Calculated properties

Ru₂Si (P-62m) was studied in DFT (PBEsol) (remark: doubtful: two programs disagree under PBEsol), where its extinction coefficient κ (λ = 589 nm) equals 4.120 and its extinction coefficient κ (λ = 193 nm) equals 1.972.
Within hybrid DFT (HSE06), CoPS (Pca2₁) (remark: doubtful: two programs disagree under PBEsol) is found to have an extinction coefficient κ (λ = 589 nm) of 0.000.